First-principles data

PtOF2 (Cmc21)
functional: r2SCAN+D4
density: 8.68 g/cm³

ordered Cs0.75Rb0.25Sn (#160)
functional: DFT (r2SCAN)
density: 3.92 g/cm³
energy above competing phases: 172 meV/atom
cohesive energy: 2.22 eV/atom

CsNbB2O6 (Pmn21)
functional: DFT (r2SCAN)
density: 3.86 g/cm³
energy above competing phases: -18 meV/atom
cohesive energy: 6.37 eV/atom

PrZnGa (#187)
functional: DFT (r2SCAN)
density: 6.90 g/cm³
energy above competing phases: 16 meV/atom
states at Fermi level: 0.12 per eV per atom